Calculations on In2Al2PSb3 [Cmm2] with rSCAN yield a conduction-band effective mass of 0.17 m₀.
With r²SCAN+rVV10, we obtain for a two-dimensional (2D) nanosheet of SnGeO3 [P2_1/c] (2 layers) a conduction-band effective mass of 0.64 m₀.
Calculations on a two-dimensional (2D) nanosheet of ordered W0.5Mo0.5S2 [Pc] (1 layer) with GLLB-SC yield a conduction-band effective mass of 0.39 m₀.
With LDA, we obtain for zirconium diselenide (ZrSe2) [P6_3mc] a conduction-band effective mass of 0.54 m₀.
Calculations on Mg5SrSe2S4 [C2] with r²SCAN yield a conduction-band effective mass of 0.44 m₀.
With TASK, we obtain for Sr2HgAsSb [Cmc21] a conduction-band effective mass of 0.14 m₀.
Calculations on ordered MgAl1.5Ga0.5S2Se2 [P1] with mBJ yield a conduction-band effective mass of 0.39 m₀.
With GGA-PBEsol, we obtain for Cs2BaZnCdS4 [Cm] a conduction-band effective mass of 0.29 m₀.
Calculations on AuBO2 [C2/c] with PBEsol+D3(BJ) yield a conduction-band effective mass of 0.76 m₀.
Calculations on ordered GaP0.6As0.4 [Imm2] with LDA yield a conduction-band effective mass of 0.06 m₀.
Calculations on ordered Na0.5Li0.5HSe [Pnn2] with MS1 yield a conduction-band effective mass of 0.44 m₀.
Calculations on zirconium trisulfide (ZrS3) [P2_1/m] with rev-vdW-DF2 yield a conduction-band effective mass of 0.78 m₀.
With r²SCAN+rVV10, we obtain for MnPd2O6 [P-31m] a conduction-band effective mass of 0.74 m₀.
Calculations on Hg2BeS3 [Cmc2_1] with GGA-PBEsol yield a conduction-band effective mass of 0.13 m₀.
With HISS, we obtain for PtFr2H2 [I4/mmm] a conduction-band effective mass of 0.33 m₀.
With r²SCAN+D3(BJ), we obtain for ordered CuSbSe0.75S0.25Te [Pm] a conduction-band effective mass of 0.12 m₀.
Calculations on PdCs2TeSe [Pmc2_1] with r²SCAN+D3(BJ) yield a conduction-band effective mass of 0.75 m₀.
Calculations on LiCs2Sb [Cmcm] with HISS yield a conduction-band effective mass of 0.22 m₀.
With PBEsol+D3(BJ), we obtain for ordered AgCl0.5I0.25Br0.25 [I-4] (remark: doubtful: it relaxed to a cell whose proportions differ from the given one's by over 8%) a conduction-band effective mass of 0.22 m₀.
Calculations on ordered Al2Se2.5S0.5 [Cm] with r²SCAN+D3(BJ) yield a conduction-band effective mass of 0.53 m₀.
With r²SCAN+D4, we obtain for ordered As2Te0.5S2.5 [Cm] (remark: doubtful) a conduction-band effective mass of 0.32 m₀.
Calculations on Cd6S5Se [Cm] with r²SCAN yield a conduction-band effective mass of 0.14 m₀.
With GGA-PBEsol, we obtain for InAgSeSO8 [Cm] a conduction-band effective mass of 0.46 m₀.
Calculations on AlCuSSe [Cc] with HSE yield a conduction-band effective mass of 0.20 m₀.
With rVV10, we obtain for a two-dimensional (2D) nanosheet of gallium(III) sulfide (Ga2S3) [Cmc2_1] (2 layers) a conduction-band effective mass of 0.24 m₀.
With MS-PBEl, we obtain for Ba2CaB2S6 [C2/m] a conduction-band effective mass of 0.88 m₀.
Calculations on a two-dimensional (2D) nanosheet of ordered Sn0.5Ge0.5Sb2Te4 [C2/m] (1 layer) with rev-vdW-DF2 yield a conduction-band effective mass of 0.10 m₀.
Calculations on PbSrBaF6 [Imm2] with r²SCAN yield a conduction-band effective mass of 0.90 m₀.
With HISS, we obtain for HfLa2MgO6 [R-3] a conduction-band effective mass of 1.48 m₀.
With GGA-PBEsol, we obtain for PdTeO3 [P2_1/m] a conduction-band effective mass of 0.70 m₀.
With LDA, we obtain for RbTlIn2I4 [P2/m] (remark: doubtful) a conduction-band effective mass of 0.29 m₀.
With PBEsol+D3(BJ), we obtain for Al2ScAg3O6 [C2/m] a conduction-band effective mass of 0.52 m₀.